Fe2MnSnN in P4/mmm / PBEsol (remark: doubtful: the cells may be in different spin or electronic states, so their differences needn't come from the stated change) / a-axis length: 3.835 angstrom / unit cell dimension c: 3.833 angstrom
Ca3Rh8In in R3m / r2SCAN / a-axis length: 5.267 angstrom / unit cell dimension c: 25.81 angstrom
PtPdSi in Pm, Ga(Pt) (site 1 of 3), 1 in 12 / r2SCAN / a-axis length: 6.459 angstrom / cell length b: 3.487 angstrom / unit cell dimension c: 6.596 angstrom / ⟨d_NN⟩ (dopant site, 4-fold coordination): 2.562 angstrom / relative change in mean atomic volume: 0.344 %
Sr3CoIrO6 in R-3c, Rh(Ir), 1 in 4 / r2SCAN / a-axis length: 9.606 angstrom / unit cell dimension c: 11.01 angstrom / ⟨d_NN⟩ (dopant site, 6-fold coordination): 2.039 angstrom / relative change in mean atomic volume: -0.268 %
InBi in P2/m / r2SCAN / a-axis length: 3.360 angstrom / cell length b: 5.211 angstrom / unit cell dimension c: 3.420 angstrom / density ρ: 8.979 g/cm^3 / mean nearest-neighbor separation: 3.360 angstrom / average distance from In to its 12 nearest neighbors: 3.490 angstrom
Pt3AuZn4 in P4/mmm, Ni(Pt) (site 2 of 2), 1 in 12 / r2SCAN / a-axis length: 2.851 angstrom / unit cell dimension c: 14.18 angstrom / ⟨d_NN⟩ (dopant site, 12-fold coordination): 2.675 angstrom / relative change in mean atomic volume: -0.929 %
Ca2GeS4 in P2_1 / HSE06 / a-axis length: 6.562 angstrom / cell length b: 6.763 angstrom / unit cell dimension c: 7.702 angstrom
La2Hf in Immm / r2SCAN / a-axis length: 3.445 angstrom / cell length b: 4.986 angstrom / unit cell dimension c: 10.62 angstrom / density ρ: 8.307 g/cm^3 / mean nearest-neighbor separation: 3.354 angstrom / average distance from Hf to its 12 nearest neighbors: 3.485 angstrom